Calculations on Sr₂RbKCl₆ in Cmmm, orthorhombic with LDA (remark: doubtful: it includes the strain energy of another functional's geometry) yield an energy relative to the composition-weighted average of RbSrCl₃ and KSrCl₃ in their P4/mbm forms of 0.444 meV atom⁻¹.